SrMo4O12 in Im-3m / r2SCAN+U / magnetisation 0.026 T / spin polarisation at Fermi level 5 %
CuPuZrS4 in Imma / DFT-r2SCAN / magnetisation 0.37 T / spin polarisation at Fermi level 82 %
Co(AsF3)2(AsF6)2 in P2_1/c / r2SCAN+U+rVV10 / magnetisation 0.11 T
Y6Co2In in Immm / DFT-r2SCAN / magnetisation 0.019 T / spin polarisation at Fermi level 0.0 %
TaCoP in Pnma / DFT-r2SCAN / magnetisation 0.23 T / spin polarisation at Fermi level 13 %
YMnFe4 in F-43m / DFT-r2SCAN / magnetisation 1.74 T / spin polarisation at Fermi level -82 %
La2NiPuO8 in P-1 / r2SCAN+U / magnetisation 0.14 T
Mg2Ni2RuZn5 in P4/mbm / DFT-r2SCAN / magnetisation 0.099 T / spin polarisation at Fermi level 9 %
Sr5Pa3O12 in P-62m / DFT-r2SCAN / magnetisation 0.036 T / spin polarisation at Fermi level 100 %
C24H24CuN6O8S2 in P-1 / r2SCAN+rVV10 / magnetisation 0.020 T
CrNiIr2 in Pmmm / DFT-r2SCAN / magnetisation 0.20 T / spin polarisation at Fermi level -22 %
Co3Ni4 in I4/mmm / DFT-r2SCAN / magnetisation 1.30 T / spin polarisation at Fermi level -68 %
Sc5Co4Pt in P4/mmm / DFT-r2SCAN / magnetisation 0.091 T / spin polarisation at Fermi level 30 %
Sr2In in Cmcm / DFT-r2SCAN / magnetisation 0.021 T / spin polarisation at Fermi level 17 %
Na2PaSb2Se6 in C2/m / r2SCAN+rVV10 / magnetisation 0.038 T
Mn2CrGeS6 in R3 / DFT-r2SCAN / magnetisation 0.67 T / spin polarisation at Fermi level 41 %
V3Ru3Pt2 in Pmmm / DFT-r2SCAN / magnetisation 0.16 T / spin polarisation at Fermi level 29 %
Ba3BiRh2O9 in P-3m1 / DFT-r2SCAN / magnetisation 0.16 T / spin polarisation at Fermi level -99 %
CoInSn4 in C2/c / DFT-r2SCAN / magnetisation 0.064 T / spin polarisation at Fermi level -10 %
Y6AgAl3 in P2_1/m / DFT-r2SCAN / magnetisation 0.028 T / spin polarisation at Fermi level 8 %
Li4Mn3Sn5O16 in Cm / r2SCAN+U / magnetisation 0.18 T
Hf3Co4Si4 in Immm / DFT-r2SCAN / magnetisation 0.15 T / spin polarisation at Fermi level -1 %
Mn3AuN in Pm-3m / DFT-r2SCAN / magnetisation 1.98 T / spin polarisation at Fermi level -19 %
ordered CsCeTe0.5S1.5 in P3m1 / r2SCAN+rVV10 / magnetisation 0.086 T
Mn3Sn2Ge in P6/mmm / DFT-r2SCAN / magnetisation 0.81 T / spin polarisation at Fermi level -26 %
MgNi5 in Cmmm / DFT-r2SCAN / magnetisation 0.47 T / spin polarisation at Fermi level -65 %
Ba2Ag in C2/m / DFT-r2SCAN / magnetisation 0.014 T / spin polarisation at Fermi level 1 %
Ni2FeAl in I4/mmm / DFT-r2SCAN / magnetisation 1.00 T / spin polarisation at Fermi level -68 %
Ca2Ni15Cu2 in R-3m / DFT-r2SCAN / magnetisation 0.42 T / spin polarisation at Fermi level -68 %
Co7Pd in P-6m2 / DFT-r2SCAN / magnetisation 1.69 T / spin polarisation at Fermi level -69 %
Ni3Cr(PO4)4 in Pm / r2SCAN+U / magnetisation 0.27 T / spin polarisation at Fermi level 100 %
WMnCoIr in Pmmm / DFT-r2SCAN / magnetisation 0.20 T / spin polarisation at Fermi level -3 %